First-principles data

- Be at an Ti site in a-TiB2, mean of the per-site values: PBEsol on r²SCAN geometries (remark: not checked against measurements; a learned potential made the glass) substitution energy relative to bulk Be and bulk Ti 2.47 eV
- reaction 2 Ni(acac)2(g) + 7/2 [AlCl3]2(g) + 13/2 H2(g) → Ni2Al3(s) + 4 Al(acac)Cl2(g) + 13 HCl(g), acac: acetylacetonate: RPBE//rev-vdW-DF2 (remark: this method missed its lab check, putting depositions too far uphill) E_elec(products) − E_elec(reactants) 3.70 eV, ΔG at 200 °C with each gas at 1 bar 0.02 eV, ΔG at 300 °C with each gas at 1 bar -0.73 eV, ΔG at 400 °C with each gas at 1 bar -1.46 eV
- reactant adduct in the vapor-phase protolysis step MoCl5 + CH3CH2OH → Mo(CH3CH2O)Cl4 + HCl, calculated as a doublet: PW6B95-D3(BJ)//ωB97X-D3(BJ) (remark: not checked against measurements) relative enthalpy at 298 K (vs. separated reactants) -70.3 kJ/mol
- clean (110) face of GaSb, reaction H2O(g) → OH* + H* (dissociative adsorption; OH goes to the Ga atom and H to the Sb atom) at two bonded surface atoms (bare Ga and bare Sb), slab model with a 1.58 nm² lateral cell: HSE06-D3(BJ)//r²SCAN+rVV10 (remark: not checked against measurements) adsorption energy before reaction (negative if bound) -0.79 eV, reaction energy relative to the separated reactants 0.10 eV
- XeF2 on amorphous HfO2 (6.7 F per nm²), molecular adsorption, coverage 0.84 nm⁻²: r²SCAN+rVV10 (remark: one small patch, and a learned potential made the glass; the surface is metastable, as it has a lower form; at best metastable, as a reacted form is lower in r2SCAN+rVV10) shortest F-Hf bond length between adsorbate and surface 2.19 Å, largest Δd(Xe-F) on adsorption 0.105 Å
- β-Ga2O3:P (C2/m) with [P] = 3.2×10²¹ cm⁻³ (8.33% of the Ga sites), periodic array of neutral dopants, site beside 4 O, at the undoped r2SCAN lattice, site symmetry m: DFT (r2SCAN) (remark: not checked against measurements; another form is close in energy, and other methods may prefer it) εa, dopant-induced strain along a with the cell relaxed 1.303 %, free-cell lattice strain along b -0.838 %, fractional change in the ab-layer spacing upon cell relaxation 0.215 %, Δa/a per unit doping concentration 0.71 Å3, calculated strain-only band gap change ΔEg on doping -0.060 eV
- monoclinic O2Zr [No. 14], (V_Zr–Nb_Zr) defect complex, lowest-energy configuration for each charge state: DD-r²SCAN (remark: its two charges lie on unlike sites or axes; not checked against measurements) (−3/−4) defect level above the top of the valence band 5.05 eV, pressure dependence of the (-3/-4) level above EV, d(ET − EV)/dP 34 meV/GPa, ∂(E_CBM − ε(-3/-4))/∂P -32 meV/GPa
- hydroxylated α-cristobalite SiO2(101) (single silanols, 4.9 OH/nm²), reaction Ta-O-H* + AlMe3 → Ta-O-AlMe2* + CH4 (next cycle's ligand exchange; following O-H* + TaCl5 → O-TaCl4* + HCl and then O-TaCl4* + H2O → O-TaCl3(OH)* + HCl and then O-TaCl3(OH)* + H2O → O-TaCl2(OH)2* + HCl and then O-TaCl2(OH)2* + H2O → O-TaCl(OH)3* + HCl and then O-TaCl(OH)3* + H2O → O-Ta(OH)4* + HCl; the grafted Ta is bonded to one O and one OH of the surface), simulation box cross-sectional area: 1.63 nm2: transition-state theory on rev-vdW-DF2//r²SCAN+rVV10 (remark: r2SCAN+rVV10 missed its lab check on barriers) log10 of the first-order rate constant in s⁻¹ for barrier crossing from the adsorbed state at 100 °C 4.9, log10 of the first-order rate constant in s⁻¹ for barrier crossing from the adsorbed state at 200 °C 6.8, log10 of the first-order rate constant in s⁻¹ for barrier crossing from the adsorbed state at 300 °C 8.0, log10 of the first-order rate constant in s⁻¹ for barrier crossing from the adsorbed state at 400 °C 8.9
- β-Si3N4(10-10) with 4.5 NH2 and 4.5 NH per nm², O atom (in O2; bonded to O, and to Si of the surface; accepting an H bond from N) of reacted O3 (split into H2NO (with NH2 from the slab, with no bond to the surface) and O2 (on Si)), coverage 0.76 per nm²: r²SCAN ΔSCF on r²SCAN+rVV10 geometries (remark: its lab check passed, but had no case like this; other products may be lower; less sure, as electrons probably drifted into a level that the hole pulls down) O 1s BE (vs. E_vac of the adsorbate-free surface, one-point calibration to experiment) 536.86 eV
- Hf0.5Zr0.5O2:Tm (Pca2₁, 12.5% cation-site substitution, 3.12% of O sites vacant for charge balance), fully relaxed, one Hf14Zr14Tm4O62 SQS, uniform switching through the tetragonal P4_2/nmc structure: r²SCAN+rVV10 (remark: not checked against measurements; the reversed state isn't stable) barrier height to the tetragonal (t) phase 19.6 meV per formula unit
- Si(NH2)3-NH2 cluster (model of silicon nitride) at the second transition state of aqueous Si-N cleavage by F⁻, no further explicit waters, etchant at 1 mol/L, associative path; at this point: Si-N breaks: B3LYP-D4/C-PCM silicon–nitrogen separation along the bond to the leaving group 2.966 Å, imaginary frequency magnitude 131 cm-1
- wurtzite AlN [No. 186], Na_Al, charge +2, spin 1, about C3v symmetry, nucleus: N with 3 Al at 1.91 Å and 1 Na at 2.28 Å, 3.58 Å from the atom with the most spin: hybrid DFT (HSE06) (remark: the ground state is unsure; may be spin-contaminated) site-projected net spin of p character (PAW sphere) -0.472 electrons
- Al3Ru2 [No. 139], Zn_Ru: DFT (r2SCAN) (remark: not checked against measurements) dissolution energy of Zn with elemental bulk Zn and Ru as reference states 1.62 eV
- zincblende AsGa [No. 216], (O_As–N_As) defect complex, charge 0, spin 1/2, about Cs symmetry, nucleus: Ga with 1 N at 2.03 Å and 3 As at 2.48 to 2.50 Å, 3.38 Å from the atom with the most spin: hybrid DFT (HSE06) (remark: this charge is never the stable one; the isotropic part lacks core polarization) principal value of A(⁶⁹Ga) closest to zero 75.6 MHz, ⁶⁹Ga A-tensor eigenvalue of intermediate magnitude 77.0 MHz, largest-magnitude principal value of the ⁶⁹Ga hyperfine tensor 89.8 MHz
- ordered Hf0.5Zr0.5O2 [No. 7], N_O, O site, 2 Hf + 1 Zr neighbours at a mean 2.11 Å, net moment 0 μB at charge +1 and 1 μB at charge 0: DFT (r2SCAN) (remark: a lower electronic state was found; one charge is never the lowest (negative U); one vibration describes it poorly; such values missed their lab check) dimensionless Huang–Rhys coupling constant S for the defect relaxing in charge state +1 from its charge 0 geometry 28, energy of the effective phonon mode at charge +1, 1D configuration coordinate for the +1/0 transition 52 meV, energy of the effective phonon mode at charge 0, 1D configuration coordinate for the +1/0 transition 36 meV
- terbium-doped HfO2, monoclinic P21/c polymorph, 18.8% cation-site substitution, 4.69% of O sites vacant as compensation, fully relaxed Hf26Tb6O61 supercell, one special quasi-random structure: r²SCAN+rVV10 mean Born charge of terbium 3.92 e, mean Born charge of hafnium 5.04 e, mean Born charge of oxygen -2.54 e
- inward diffusion of H at the stepped Ru(10-15) surface, 1.0 H atoms/nm², from its most stable site up to 2.15 Å deep to that 2.15 to 4.3 Å deep: BEEF-vdW on rescaled rev-vdW-DF2 geometries (remark: not checked against measurements; not the effective barrier, as the route passes a lower minimum that would trap the atom) saddle-point energy relative to the initial site, ZPE not included 0.53 eV
- Al-terminated θ-CuAl2(001)/Ta-terminated TaN(0001) (WC type) coincidence interface with W on the Cu site, substituting for Cu 3.0 Å from the interface plane, one solute atom per 1.08 nm², matched at 3:15 surface cells, rotated by 15°, TaN strained by 0.1% and -3.7%: DFT (r2SCAN) (remark: not checked against measurements; an idealized interface, with no sites tried inside the TaN) segregation energy from substitutional solution in the CuAl2 bulk (negative when the solute is bound) -0.02 eV
- wurtzite GaN [No. 186], (H_i–Mn_Ga) defect complex, charge +1, spin 2, about Cs symmetry, nucleus: Mn with 4 N at 1.89 to 2.43 Å, 1 H at 1.94 Å and 2 Ga at 2.72 Å, part of the defect and with the most spin: r²SCAN on HSE06 geometries integrated spin magnetization in the atom's Voronoi volume 3.587 electrons
- gaseous Zr(OiPr)2, name: diisopropoxozirconium: binary-encounter-Bethe (BEB) theory on G0W0 levels//ωB97X-D3(BJ) (remark: not checked against measurements; a ground state's spin is unsure; spin-contaminated) electron-impact total ionization cross section (TICS) at 8 eV 1.35 Å², electron-impact total ionization cross section (TICS) at 10 eV 2.39 Å², electron-impact total ionization cross section (TICS) at 12 eV 3.62 Å², electron-impact total ionization cross section (TICS) at 15 eV 6.27 Å², electron-impact total ionization cross section (TICS) at 20 eV 12.0 Å², electron-impact total ionization cross section (TICS) at 30 eV 19.8 Å²
- amorphous GaZnO_x (Ga/Zn = 1/2), O atom (bonded to 1 Ga and 2 Zn at 1.88 to 1.89 Å), defect-free, melt-quenched sample 6: LAK on r²SCAN geometries (remark: such values missed their lab check; a learned potential made the glass; the sign means little, as η is near 1) ¹⁷O C_Q 3.44 MHz
- process HF + Sn(OH)3(NHSnF3) → SnF4 + Sn(OH)3(NH2) in the aqueous phase, in pure water, 1 M undissociated molecules, continuum solvation only: ωB97M-V/SMD//B3LYP-D4 (remark: checked against only a few measurements; the continuum hydrates HF too weakly) Gibbs free energy of reaction at 25 °C -6.5 kJ/mol, electronic reaction energy ΔE 4.7 kJ/mol
- the reaction Rh(hfac)(CO)2* → Rh(CO)2* + hfac* on Rh(111) precovered with 10.2 Si per nm², 1.57 nm² cell, hfac: hexafluoroacetylacetonate: rev-vdW-DF2 length of the breaking Rh-O bond in the transition state 2.39 Å, absolute value of the transition-state imaginary frequency, frozen slab 60 cm-1, transition-state net Bader charge of the adsorbate -2.40 e, zero-point energy correction to the forward activation energy -0.03 eV
- α-MoTe2, Co_i: hybrid DFT (HSE06) (remark: a lower state may be missing; this method missed its lab check on levels) ZPL energy for electron capture by the +1 charge state 0.86 eV, Franck–Condon relaxation energy on electron trapping by the +1 charge state 0.07 eV, luminescence peak if a centre of charge +1 captures an electron radiatively 0.79 eV, emission bandwidth at room temperature for electron capture by a center of charge +1 0.14 eV
- In-Ga-Zn oxide (amorphous, 3:2:1 metal atomic ratio), In atom (neighbours O at 2.07, 2.16, 2.18, 2.29, 2.30 and 2.33 Å; nearest metal In at 3.29 Å), defect-free, melt-quenched sample 6: HSE06 ΔSCF on r²SCAN geometries (remark: not checked against measurements; a learned potential made the glass) In 3d core-level shift (CLS) from the mean In binding energy in the pristine film -0.10 eV
- 4H-CSi, Rh_i, 4H polytype, charge 0, spin 1/2, about C1 symmetry, nucleus: C with 3 Si at 1.77 to 1.97 Å and 1 Rh at 1.96 Å, with the most spin: r²SCAN on HSE06 geometries (remark: in a test radical the isotropic part was over 25% off the all-electron value) ¹³C Fermi contact term a 90.0 MHz, b(¹³C) (where A∥ = a + 2b) 40.8 MHz
- Nb4N3 [I4/mmm], dissolved Zr, rich limits set by the pure elements or spontaneous vacancies, ignoring other compounds: optB86b-vdW on r²SCAN geometries (remark: the same calculation in r2SCAN missed its lab check) activation energy for Nb-vacancy-mediated diffusion at equilibrium under Nb-rich conditions, referenced to the most stable site 5.85 eV, N-rich equilibrium activation enthalpy of diffusion via V_Nb, with its most stable site as the zero of energy 3.84 eV
- SrTiO3 in the cubic Pm-3m structure with 3.7% of the Ti atoms replaced by Sb (6.2×10²⁰ cm⁻³), periodically repeated neutral dopants, lattice constants fixed at the undoped r2SCAN values, no SOC: DFT (r2SCAN) (remark: not checked against measurements; forms that distort the whole host were lower) Fermi velocity relative to that of the undoped band, corrected for supercell zone folding 0.98, unfolded-band spectral weight at kF 88 %, proportion of the band's wavefunction weight on Sb sites at E = EF 0.1 %, contribution of the replaced host atom to the band at the Fermi surface before doping 3.6 %
- H-terminated Ge(100)-(2×1) (one H per dimer atom), band of the symmetric N-C stretch of CH3 bonded to N (3 modes per cell) at the reacting site after the step Ge-H* + Hf(NMe2)4 → Ge-Hf(NMe2)3* + HNMe2, computational cell 1.3 nm² in area: r²SCAN+rVV10 (remark: the product may have lower forms) lowest harmonic frequency in the band 953 cm-1, harmonic wave number of the uppermost mode in the band 972 cm-1, harmonic IR band position for out-of-plane polarization 965 cm-1, harmonic wavenumber for an electric field parallel to the surface 958 cm-1
- HfF4(-111), reaction Hf(hfac)3* + F* → Hf vacancy + HfF(hfac)3(g) at a top Hf atom (originally bonded to 6 F), periodic surface cell, 1.78 nm² in area: RPBE//r²SCAN+rVV10 (remark: not checked against measurements; a state may be metastable) energy required for desorption of the etch product -1.69 eV
- HfO2:Gd (Pca2₁, 12.5% cation-site substitution, 3.12% of O sites vacant for charge balance), ε = 0% (biaxial), (001) film, Hf28Gd4O62 SQS supercell, uniform P reversal, oxygen moving across the cation planes via a Pbcm structure: r²SCAN+rVV10 (remark: not checked against measurements) polarization reversal barrier 179.6 meV per formula unit, energy of the polarization-reversed state with respect to the starting state, for a fixed dopant arrangement 26.7 meV per formula unit, half of the polarisation reversal 2P_s along the c-axis 69.3 μC/cm²
- reaction Ni(iPr-dad)2* → Ni(CH3CH(CH3)NCHCHNC(CH3)CH3)(iPr-dad)* + H* on Ni/Si-terminated NiSi(111) precovered with 2.6 H per nm², 1.54 nm² cell, iPr-dad: 1,4-diisopropyl-1,4-diazabutadiene: harmonic transition-state theory on RPBE//rev-vdW-DF2 (remark: any barrier to entering the layer is left out; may be too fast, as any rise to the separated fragments isn't counted) log₁₀ of the reaction probability per gas-surface collision at 300 °C, without blocking by the layer -15.7